We ran PET-OMAD-S (machine-learned potential) on Cu2PdZn4 (I4/mmm, no. 139) and found that its volume is 14 Å³ per atom.

We ran r2SCAN on Ca2ZrSnN4 (P2/m, no. 10) (at 4 GPa) and found that its volume is 13 Å³ per atom.